[DD-RSH-CAM] beta-Ga2O3 (C2/m), C on O's site, on the 4i site with 3 Ga neighbours at a mean 1.87 Å (remark: a further charge may be stable): most positive thermodynamically stable charge state = 4 e, lowest charge state that is stable = -1 e
[r2SCAN+rVV10 with HSE06 band edges] ZnTe (F-43m), O interstitial (remark: a further charge may be stable; a lower state may be missing): most positive thermodynamically stable charge state = 0.00 e, lowest charge state that is stable = -2 e
[DD-RSH-CAM] cubic In2O3, B interstitial (remark: a lower state may be missing; this method missed its lab check): most positive thermodynamically stable charge state = 3 e, lowest charge state that is stable = 0.00 e
[r2SCAN with HSE06 band edges] zinc-blende BP, Mo interstitial (remark: a lower state may be missing; a charge may not be stable): most positive thermodynamically stable charge state = 2 e
[DD-RSH-CAM] α-Si3N4 (P31c), Ta interstitial (remark: a lower state may be missing; a further charge may be stable; the carriers may be the host's own; a charge may not be stable; this method missed its lab check): most positive thermodynamically stable charge state = 4 e, lowest charge state that is stable = -5 e
[hybrid DFT (HSE06)] rhombohedral AlF3, N interstitial (remark: a lower state may be missing; the guest may have taken a host atom's site; a further charge may be stable; the carriers may be the host's own; a charge may not be stable; this method missed its lab check): most positive thermodynamically stable charge state = 3 e
[r2SCAN with HSE06 band edges] CaF2 (Fm-3m), Ge substituting for Ca (remark: a further charge may be stable): most positive thermodynamically stable charge state = 2 e
[DD-RSH-CAM] 2H-WS2 (P63/mmc), Nb on W's site (remark: this method missed its lab check): most positive thermodynamically stable charge state = 0.00 e, lowest charge state that is stable = -1 e
[hybrid DFT (HSE06)] tetragonal MgF2, Mo substituting for Mg (remark: a further charge may be stable; the carriers may be the host's own; a charge may not be stable): most positive thermodynamically stable charge state = 3 e
[r2SCAN with HSE06 band edges] 4H-SiC (P63mc), In substituting for Si, site 2b, first coordination shell 4 × C, average site–C distance 1.89 Å (remark: a lower state may be missing; a further charge may be stable; this method missed its lab check): most positive thermodynamically stable charge state = 0.00 e, lowest charge state that is stable = -1 e
[r2SCAN with HSE06 band edges] α-TeO2 (P41212), As on Te's site (remark: this method missed its lab check): most positive thermodynamically stable charge state = 1 e, lowest charge state that is stable = -1 e
[r2SCAN with HSE06 band edges] tetragonal PbTiO3 (P4mm), Ni on Pb's site (remark: a further charge may be stable; this method missed its lab check): most positive thermodynamically stable charge state = 1 e, lowest charge state that is stable = -1 e
[r2SCAN with HSE06 band edges] Si2CN4 (Aea2), Ga substituting for Si (remark: a further charge may be stable; this method missed its lab check): most positive thermodynamically stable charge state = 0.00 e, lowest charge state that is stable = -1 e
[r2SCAN with HSE06 band edges] monoclinic ZrO2 (P21/c), interstitial Ar (remark: the carriers may be the host's own; a lower state may be missing): most positive thermodynamically stable charge state = 2 e, lowest charge state that is stable = -1 e
[hybrid DFT (HSE06)] gamma-InSe (R3m), Cu interstitial (remark: a lower state may be missing; this method missed its lab check): most positive thermodynamically stable charge state = 1 e, lowest charge state that is stable = 0.00 e
[r2SCAN with HSE06 band edges] diamond (C), substitutional Al (remark: this method missed its lab check): most positive thermodynamically stable charge state = 1 e, lowest charge state that is stable = -1 e
[hybrid DFT (HSE06)] ordered Ga0.125Al0.875N (Cm), O interstitial, ordered alloy (remark: a lower state may be missing; this method missed its lab check): most positive thermodynamically stable charge state = 1 e, lowest charge state that is stable = -2 e
[DD-RSH-CAM] GeAsSe (Pnna), F on Se's site (remark: this method missed its lab check): most positive thermodynamically stable charge state = 1 e, lowest charge state that is stable = -1 e
[DD-RSH-CAM] rhombohedral Bi2Te3, C substituting for Bi (remark: this method missed its lab check): most positive thermodynamically stable charge state = 0.00 e, lowest charge state that is stable = -1 e
[DD-RSH-CAM] cubic SrTiO3 (Pm-3m), Na substituting for Sr (remark: this method missed its lab check): most positive thermodynamically stable charge state = 1 e, lowest charge state that is stable = -1 e
[DD-RSH-CAM] α-GeSe, H interstitial (remark: this method missed its lab check): most positive thermodynamically stable charge state = 1 e, lowest charge state that is stable = -1 e
[hybrid DFT (HSE06)] corundum (Al2O3), P substituting for O (remark: the carriers may be the host's own; a charge may not be stable; not checked against measurements): most positive thermodynamically stable charge state = 7 e
[DD-RSH-CAM] polar orthorhombic HfO2 (Pca21), K substituting for Hf: most positive thermodynamically stable charge state = 3 e, lowest charge state that is stable = -3 e
[r2SCAN+rVV10 with HSE06 band edges] 2H-WSe2, vanadium substituting for W (remark: this method missed its lab check): most positive thermodynamically stable charge state = 0.00 e, lowest charge state that is stable = -1 e